Simulation summary

Nb2PtGa (P4/mmm) | r²SCAN | resistivity–mean free path product along the worst axis: 11.6 ×10⁻¹⁶ Ω m²
La2Ir3PtP4 (P-4m2) | r²SCAN | resistivity–mean free path product along the worst axis: 41.5 ×10⁻¹⁶ Ω m²
Ba2CuGe2Si (Fmmm) | r²SCAN | resistivity–mean free path product along the worst axis: 142 ×10⁻¹⁶ Ω m²
Eu4Ir (I41/amd) | r²SCAN | resistivity–mean free path product along the worst axis: 40.6 ×10⁻¹⁶ Ω m² | degree of transport spin polarisation: -19 %
Bi2In2Se5 (P-3m1) | r2SCAN+rVV10 | resistivity–mean free path product along the worst axis: 173 ×10⁻¹⁶ Ω m²
YMg5Au6 (P2/m) | r²SCAN | resistivity–mean free path product along the worst axis: 15.0 ×10⁻¹⁶ Ω m²
Zr2Ti5Co2Pd (P4/mbm) | r²SCAN | resistivity–mean free path product along the worst axis: 28.9 ×10⁻¹⁶ Ω m²
Mn3Pd12Te (P4/mmm) | r²SCAN | resistivity–mean free path product along the worst axis: 25.3 ×10⁻¹⁶ Ω m² | degree of transport spin polarisation: 13 %
MgIr4ZnGa2 (P4/mmm) | r²SCAN | resistivity–mean free path product along the worst axis: 13.6 ×10⁻¹⁶ Ω m²
Ca2Au7Ga2 (C2/m) | r²SCAN | resistivity–mean free path product along the worst axis: 25.2 ×10⁻¹⁶ Ω m²
La2MgCoSn (P4/mmm) | r²SCAN | resistivity–mean free path product along the worst axis: 43.1 ×10⁻¹⁶ Ω m²
Au8In2Ga (Immm) | r²SCAN | resistivity–mean free path product along the worst axis: 16.6 ×10⁻¹⁶ Ω m²
YGe2 (Cmcm) | r²SCAN | resistivity–mean free path product along the worst axis: 36.9 ×10⁻¹⁶ Ω m²
Fe2Pd2Pt (Immm) | r²SCAN | resistivity–mean free path product along the worst axis: 15.9 ×10⁻¹⁶ Ω m² | degree of transport spin polarisation: 43 %
Mg2ZrPt9 (P4/mmm) | r²SCAN | resistivity–mean free path product along the worst axis: 16.7 ×10⁻¹⁶ Ω m²
Ca8MgPd2 (C2/m) | r²SCAN | resistivity–mean free path product along the worst axis: 25.8 ×10⁻¹⁶ Ω m²
Y12ZrIn3 (P4/mmm) | r²SCAN | resistivity–mean free path product along the worst axis: 40.2 ×10⁻¹⁶ Ω m² | degree of transport spin polarisation: 42 %
Ca3Ni7Pd2 (R-3m) | r²SCAN | resistivity–mean free path product along the worst axis: 23.4 ×10⁻¹⁶ Ω m² | degree of transport spin polarisation: 19 %
BaPtGa2 (Cmcm) | r²SCAN | resistivity–mean free path product along the worst axis: 27.4 ×10⁻¹⁶ Ω m²
VRuAs (P-62m) | r²SCAN | resistivity–mean free path product along the worst axis: 37.1 ×10⁻¹⁶ Ω m²
LiPtF6 (R-3) | r²SCAN | resistivity–mean free path product along the worst axis: 69.6 ×10⁻¹⁶ Ω m² | degree of transport spin polarisation: -100 %
Ti3Zn4 (R-3) | r²SCAN | resistivity–mean free path product along the worst axis: 29.3 ×10⁻¹⁶ Ω m²
Ni3Pd2Cu (C2/m) | r²SCAN | resistivity–mean free path product along the worst axis: 11.4 ×10⁻¹⁶ Ω m² | degree of transport spin polarisation: 48 %
Pd6Al5 (Immm) | r²SCAN | resistivity–mean free path product along the worst axis: 13.9 ×10⁻¹⁶ Ω m²